Q: What does PBEsol give for Al3InO6 in Pc?
A: The energy of mixing from In2O3 and Al2O3 in the Pbcn structure is 29.76 meV/atom.